| compound | case | functional | remark | result |
|---|---|---|---|---|
| reaction O2* → 2 O* on N-terminated ε-TaN(10-11) | - | RPBE//rev-vdW-DF2 | probably too high; it probably has a faster way to split; no saddle, as the path falls straight to the products; a reactant or product has no intact minimum | energy of the proposed path's top relative to the gas-phase reactant -3.96 eV |
| Zn(C$_2$H$_5$)F* dissociation to Zn(C$_2$H$_5$)* + F* at the (110) surface of tungsten | - | RPBE//rev-vdW-DF2 | no saddle, as the path falls straight to the products | energy of the proposed path's top relative to the gas-phase reactant -1.35 eV |
| the reaction O2* → 2 O* on Ru(0001) precovered with 2.9 tmm per nm² | 1.02 nm² cell, tmm: trimethylenemethane | rev-vdW-DF2 | this method missed its lab check on clean surfaces' barriers; any barrier to entering the layer is left out; no saddle, as the path falls straight to the products; the top lies below the separated reactants or products | energy of the proposed path's top relative to the gas-phase reactant -2.34 eV |
| MoO$_2$Cl$_2$(a) → MoO$_2$Cl(a) + Cl(a) on the Mo(110) surface with a preadsorbed oxygen density of 10.7 atoms/nm² | cell cross-section 1.12 nm^2 | optB88-vdW//rev-vdW-DF2 | the same calculation in rev-vdW-DF2 missed its lab check on clean surfaces' barriers; the layer has a lower arrangement that the search missed; the barrier may be far too high, as the path may not begin at the reactant's lowest pose; the layer rearranges into a higher form than its reference, and a lower one may exist; no saddle was found on the path | energy of the proposed path's top relative to the gas-phase reactant -1.84 eV; energy of the proposed path's top less that on the clean surface, both relative to the gas 2.63 eV |
| reaction Br2* → 2 Br* on Al-terminated γ-TiAl(110) | - | optB88-vdW//rev-vdW-DF2 | the same calculation in rev-vdW-DF2 missed its lab check; no saddle, as the path falls straight to the products; a reactant or product has no intact minimum | energy of the proposed path's top relative to the gas-phase reactant -3.11 eV |
| HCl* dissociation to Cl* and H* on the Rh(211) surface | - | RPBE//rev-vdW-DF2 | no saddle, as the path falls straight to the products; a reactant or product has no intact minimum | energy of the proposed path's top relative to the gas-phase reactant 0.11 eV |
| surface reaction Al(CH$_3$)$_3$_ads → Al(CH$_3$)$_2$_ads + CH$_3$_ads over Co(0001) | - | rev-vdW-DF2 | this method missed its lab check; it probably has a faster way to split; no saddle, as the path falls straight to the products; a reactant or product has no intact minimum | energy of the proposed path's top relative to the gas-phase reactant -1.38 eV |
| reaction Al(CH3)3* → Al(CH3)2* + CH3* on Al/Ni-terminated NiAl(110) precovered with 8.5 CO per nm² | cell cross-section 0.94 nm^2 | RPBE//rev-vdW-DF2 | the barrier may be far too high, as the top wasn't joined to the reactant; any barrier to entering the layer is left out; no saddle, as the path falls straight to the products | energy of the proposed path's top relative to the gas-phase reactant 1.52 eV |